DFT results

r²SCAN gives L12 MnPt$_3$ (No. 221) a density of states within about 0.2 eV of the Fermi level of 0.698 states/eV per atom, a mean Fermi velocity of 4.640 10⁵ m/s, a spin polarisation near the Fermi level of 21.11 % and a largest spin moment on one atom of 4.128 μB. Experimentally, it has an ordered moment of 3.6 μB (Cu3Au type, for Mn, 77 K, neutron diffraction and magnetization). AM05 gives Ti4TaRu3Al2 (P4mm) a density of states within about 0.2 eV of the Fermi level of 0.968 states/eV per atom. DFT-LDA gives Sr$_2$MgAl (No. 160) (in the unit cell of Sr$_2$MgZn) (remark: doubtful: it relaxed to a cell whose proportions differ from the given one's by over 8%) a density of states within about 0.2 eV of the Fermi level of 1.066 states/eV per atom and a mean Fermi velocity of 2.730 10⁵ m/s. r2SCAN+rVV10 gives NbNi$_5$ (No. 216) (P = 6 GPa) a density of states within about 0.2 eV of the Fermi level of 0.679 states/eV per atom. GGA-PBEsol predicts that Ti2WCu (Fm-3m) has a density of states within about 0.2 eV of the Fermi level of 0.770 states/eV per atom, a mean Fermi velocity of 3.592 10⁵ m/s, a shear modulus (Hill average) of 69.54 GPa, a Young's modulus (Hill average) of 184.4 GPa, an elastic constant C11 of 244.0 GPa and an elastic constant C12 of 142.8 GPa. r²SCAN gives HfZr$_2$TiN$_2$ (No. 38) a density of states within about 0.2 eV of the Fermi level of 0.456 states/eV per atom, a Drude plasma energy (mean over directions) of 3.717 eV and a resistivity times mean free path, ρλ (mean over directions) of 15.13 10⁻¹⁶ Ω m². r2SCAN+SOC predicts that TiTaGaC (P-3m1) (-1.5% biaxial strain in the (0001) plane) has a density of states within about 0.2 eV of the Fermi level of 0.259 states/eV per atom, an energy relative to the unstrained cell of 7.160 meV/atom and a mean in-plane stress, positive in tension of -5.783 GPa. r²SCAN gives NbVC (Cmmm) a density of states within about 0.2 eV of the Fermi level of 0.596 states/eV per atom, a Drude plasma energy (mean over directions) of 3.621 eV and a resistivity times mean free path, ρλ (mean over directions) of 13.34 10⁻¹⁶ Ω m².